Computed values

- monoclinic AuCu7O4 (gold copper oxide) (space group C2/m): revTPSS (remark: doubtful: it includes the strain energy of another functional's geometry) E_form -0.17 eV atom⁻¹
- orthorhombic BaPbZr2O6 (barium lead zirconium oxide) (space group Amm2): r2SCAN meta-GGA (remark: doubtful: it includes the strain energy of another functional's geometry) E_form -3.18 eV atom⁻¹
- MoSeTe, isolated sheet: DFT (PBE) E_form -0.35 eV atom⁻¹
- GaAlO3 (space group Cm): vdW-DF2 E_form -2.68 eV atom⁻¹
- Li2WCo3O8 (space group Cc): PBE+U E_form -1.80 eV atom⁻¹
- orthorhombic HfZrTi2O8 (hafnium zirconium titanium oxide) (space group Imm2): SevenNet-0 (machine-learned potential) E_form -3.23 eV atom⁻¹
- rhombohedral Li2TaNbO6 (lithium tantalum niobium oxide) (space group R-3): r2SCAN meta-GGA E_form -2.85 eV atom⁻¹
- tetragonal Ge2Sn2SeTe3 (space group P4/mmm): DFT (PBE) E_form -0.18 eV atom⁻¹
- cubic Fe7Co intermetallic (space group Im-3m): PET-OMat-S (machine-learned potential) E_form -0.02 eV atom⁻¹
- rhombohedral HfZr3C3N (space group R3m): MS2 (remark: doubtful: it includes the strain energy of another functional's geometry) E_form -1.22 eV atom⁻¹
- tetragonal Ca2Cr2BO7 (space group P-421m): PBE+U E_form -2.62 eV atom⁻¹
- tetragonal In3As2Sb (space group I-4m2): PET-MAD-S 1.6 (machine-learned potential) E_form -0.31 eV atom⁻¹
- monoclinic ordered Al2Se1.5Te1.5 (space group P2/m): PBE+D3(BJ) E_form -0.53 eV atom⁻¹
- Tl3BiCl6 (space group Fm-3m): rSCAN (remark: doubtful: it includes the strain energy of another functional's geometry) E_form -1.08 eV atom⁻¹
- AuCu3-type LaSn3: r2SCAN meta-GGA E_form -0.57 eV atom⁻¹; vs observed: formation enthalpy -253 kJ/mol (AuCu3 type, 298 K, calorimetry)
- ZrSi (space group Fm-3m): DFT (PBEsol) E_form -0.75 eV atom⁻¹; vs observed: ZrSi (phase not stated): formation enthalpy -148 kJ/mol
- monoclinic Pb3C2Ge (space group Pm): PET-OMat-S (machine-learned potential) E_form 1.15 eV atom⁻¹
- NaMnF3 (space group Pm-3m): DFT (PBEsol) E_form -2.39 eV atom⁻¹
- monoclinic Sn4S5TeSe2 (space group Cm): DFT-LDA (remark: doubtful: it includes the strain energy of another functional's geometry) E_form -0.40 eV atom⁻¹
- Sb2CO5 (space group Imm2): vdW-DF2 (remark: doubtful: it includes the strain energy of another functional's geometry) E_form -1.21 eV atom⁻¹
- rhombohedral ScGa3O6 (scandium gallium oxide) (space group R3): DFT (PBE) E_form -2.22 eV atom⁻¹
- tetragonal CuZnO2 (copper zinc oxide) (space group P-4m2): SevenNet-l3i5 (machine-learned potential) E_form -0.86 eV atom⁻¹
- tetragonal LiAu6Cd intermetallic (space group P4/mmm): DFT (PBEsol) E_form -0.24 eV atom⁻¹
- cubic MoRu2Al intermetallic (space group Fm-3m): PET-OMat-S (machine-learned potential) E_form -0.31 eV atom⁻¹
- hexagonal ordered K1.5Li1.5Bi (space group P-6m2): r2SCAN meta-GGA E_form -0.40 eV atom⁻¹
- rhombohedral Ti7CN6 (space group R-3m): DFT-LDA (remark: doubtful: it includes the strain energy of another functional's geometry) E_form -2.25 eV atom⁻¹
- monoclinic Cd6SSe5 (space group Cm): rSCAN (remark: doubtful: it includes the strain energy of another functional's geometry) E_form -0.75 eV atom⁻¹
- monoclinic Ga2Al2GeO8 (space group Cm): DFT (PBE) (remark: doubtful: it includes the strain energy of another functional's geometry) E_form -2.18 eV atom⁻¹
- orthorhombic WSe3 (tungsten selenide) (space group Imma): DFT (PBEsol) E_form -0.08 eV atom⁻¹
- trigonal HfSiC2 (space group P3m1): SevenNet-0 (machine-learned potential) E_form -0.20 eV atom⁻¹
- rhombohedral Y2Fe17C3 (yttrium iron carbide) (space group R-3m): DFT (PBE) (remark: doubtful: it includes the strain energy of another functional's geometry) E_form -0.07 eV atom⁻¹
- Ge3S2Se (space group P-3m1): DFT (PBE) (remark: doubtful: it includes the strain energy of another functional's geometry) E_form -0.21 eV atom⁻¹